| crystal | space group | system | theory | remark | result |
|---|---|---|---|---|---|
| ferroelectric orthorhombic HfO2 | - | nitrogen dopant on an oxygen site next to a nitrogen dopant on an oxygen site, lowest formation energy configuration for each q | DD-r2SCAN | the spin is unsure; a doubtful electronic state; its two charges lie on unlike sites or axes; not checked against measurements | (3+/2+) CTL above the VBM 2.30 eV; pressure derivative of the (+3/+2) level position above the valence-band maximum -26 meV/GPa; pressure coefficient of E_C − ε(+3/+2) 37 meV/GPa |
| β-Si3N4 | P63/m | Hf on Si's site next to Hf on Si's site, in its lowest form at each charge | DD-r2SCAN | not checked against measurements | (0/1-) CTL above the VBM 4.71 eV; pressure derivative of the (0/-1) level position above the valence-band maximum 11 meV/GPa; pressure coefficient of E_C − ε(0/-1) 3 meV/GPa |